Task: estimate the isotropic Eliashberg theory in PBEsol result for ErPt2B2C (space group I4/mmm).
Answer: T<sub>c</sub> (isotropic Migdal–Eliashberg) 16.3 K

Task: estimate the r²SCAN result for SrNi<sub>12</sub>B<sub>6</sub> (space group R-3m).
Answer: formation energy per atom -0.4 eV per atom